Computed values

OFR2 predicts that MgTiCuZn (space group F-43m) (+2% biaxial strain in the (110) plane) has a density of electronic states g(E) within roughly 0.2 eV on either side of the Fermi level of 0.532 states/eV per atom and a Fermi velocity averaged over the Fermi surface of 4.137 10⁵ m/s. PET-OMat-S (machine-learned potential) gives BaSnV₂O₈ (space group No. 164) a min. optical phonon freq. at Γ (imag. as negative) of -31.87 cm^-1.